First-principles data

- the aqueous cleavage of the Ge-Ge bond of GeF3-GeH3 (a cluster model of germanium) by HF, 3 further explicit waters, etchant at 1 mol/L, associative path: ωB97M-V/SMD//B3LYP-D4 (remark: this method missed its lab check; the change with temperature is unreliable; ωB97M-V's barriers for Ge and SiGe are far above those from measured etch rates) largest free energy barrier at 80 °C measured from the reactants or any preceding minimum 195.8 kJ mol⁻¹, lg(k/s⁻¹) per bond from Eyring theory at 80 °C and c(etchant) = 1 mol/L -16.1
- molybdenum (space group Im-3m, No. 229), free-standing (100) nanofilm (thickness 1.1 nm), 7 atomic layers, with 10.1 N atoms/nm² adsorbed in an ordered layer on the top face, 300 K, current along [011]: DFT-r2SCAN (remark: not checked against measurements; magnetic here, unlike the bulk, perhaps spuriously; another spin state competes; for the clean film: functionals differ widely on its moments) ballistic conductance ratio G/G_clean (same crystallographic direction) 0.896
- bare, unpassivated (110) NiAl, C atom (bonded to 3 H and Si; one of 3 alike) of intact adsorbed SiMe3F, coverage 1.08 per nm²: PBEsol ΔSCF on r2SCAN+rVV10 geometries (remark: its lab check passed, but had no case like this; the hole is probably overscreened in this small cell) EB(C 1s) (EF = 0, calibrated to one experimental line) 284.89 eV
- H-terminated Si(100)-(2×1) (one H per dimer atom), band of the rock of CH3 bonded to N (the 2nd highest in wavenumber of 3 such; 2 modes per cell) at the reacting site after the step Si-H* + HfCp(NMe2)3 → Si-Hf(C5H5)(NMe2)2* + HNMe2, 1.2 nm² cell: rev-vdW-DF2 (remark: the product may have lower forms) intensity-weighted ⟨ν̃_harm⟩ 1110 1/cm